Simulation summary

r2SCAN meta-GGA predicts that Hf4S (space group P2/c) has a theoretical bandgap of 0.00 eV.